ordered GaTe0.5Se0.5, two-dimensional crystal | GGA-PBE (remark: doubtful) | ionization potential (IP): 5.19 eV
BiScSe2Te, two-dimensional crystal | revPBE | ionization potential (IP): 5.75 eV